compound & symmetry & case & functional & transition level above valence band (+1/0) [eV] & transition level below conduction band (+1/0) [eV] & transition level above valence band (0/-1) [eV] & transition level below conduction band (0/-1) [eV] \\
\hline
AlGeS3Tl & P21/m & Si substitutional on Al & r2SCAN with HSE06 band edges & 0.88 & 0.23 & 0.89 & 0.23 \\
AlGaP2 & R3m & interstitial P & HSE06 & 0.91 & 1.35 & 1.11 & 1.16 \\